Simulation summary

crystal; space group; theory; remark; top optical phonon [cm⁻¹]
ordered AlP0.25As0.75; Amm2; optB88-vdW; without LO-TO splitting; 392
Ag2AlInO4; P2/m; SevenNet-0 (machine-learned potential); without LO-TO splitting; 591